First-principles data

PBEsol on r2SCAN geometries gives the recoil ejection of WF2 from the surface of initially clean W(110) surface with F at a coverage of 7.1 × 10¹⁴ cm⁻² (kick along the outward normal to the group WF2 as a whole with ligands that it shared with its neighbours, which has 10 W-W and 3 F-W bonds to the surface and whose W lies 1.55 Å below the highest atom, 0.85 nm² cell at 0 K) (remark: the same calculation in r2SCAN missed its lab check on differences between elements' cohesive energies) a rigid separation energy of neutral WF₂ from the surface (no atoms relaxed) of 13.46 eV.